Calculated properties

thermal ALD of NiAl on Al-terminated NiAl(100) from NiCp(NO), then Al(CH3)2Cl, then H2, doses: 10 Pa for 2 s then 100 Pa for 10 s then 100 Pa for 10 s, with 5 s purges; a mean-field microkinetic model on RPBE//rev-vdW-DF2 (worse than guessing on published processes) (remark: this model missed its lab check; growth from the precursor alone may be false; the precursor already loosens a ligand as it lands; the model has no sink for the precursor's carbon, so any that stays limits growth; saturation is unsure, as dense layers rebuild the surface; the cycles deposit an excess of the co-reactant's metal, with solid AlN favoured; the co-reactant alone keeps depositing its own metal); net Al gain per ALD cycle at a substrate temperature of 300 °C 3.5 atoms/nm²; net Ni gain per ALD cycle at a substrate temperature of 300 °C 0.0061 atoms/nm²